r²SCAN run on K3SrGa intermetallic (P-3m1) finished: density = 1.62 g/cm³, signed distance to the hull of all other phases (positive above) = 33 meV/atom, cohesive energy (E_coh) = 1.60 eV atom⁻¹, electronic DOS g(EF) = 0.63 per eV per atom